Calculated properties

1. hexagonal WSi2 (space group P6222): DFT-HSE06 computed widest gap near the Fermi level 0.444 eV, computed gap between filled and empty levels 0.444 eV; vs lab value: WSi2 (hexagonal, P6222): band gap = 0.4 eV (film, from temperature dependence of resistivity, resistivity versus temperature)
2. HgTe (space group F-43m): B1WC computed widest gap near the Fermi level 0.409 eV, computed gap between filled and empty levels 0.409 eV; vs lab value: band gap = 0.0 eV (300 K)
3. Pb₅SSe₂Te₂ (space group #71): optB88-vdW computed widest gap near the Fermi level 0.431 eV, computed gap between filled and empty levels 0.431 eV
4. ZnCu₂O₄ (space group #15), neutral antisite Zn on the Cu sublattice (ZnCu), 28-atom cell: DFT-PBEsol (remark: doubtful: it relaxed to a cell whose proportions differ from the given one's by over 8%) computed widest gap near the Fermi level 0.208 eV, computed gap between filled and empty levels 0.070 eV
5. Zn4SeTe3 (space group Pmm2), neutral Te vacancy (site 2 of 2), 32-atom cell: DFT-HSE06 computed widest gap near the Fermi level 2.194 eV, computed gap between filled and empty levels 2.194 eV
6. ZnSnSe₂ (space group #59): HISS computed widest gap near the Fermi level 0.710 eV, computed gap between filled and empty levels 0.710 eV
7. Al₆P₃As₂Sb (space group #8), neutral antisite As on the P sublattice (AsP) (site 2 of 3), 72-atom cell: DSH computed widest gap near the Fermi level 1.716 eV, computed gap between filled and empty levels 1.716 eV
8. ZnMoO4 (space group P2/c): HISS computed widest gap near the Fermi level 4.504 eV, computed gap between filled and empty levels 4.504 eV; vs lab value: band gap = 3.22 eV (wolframite)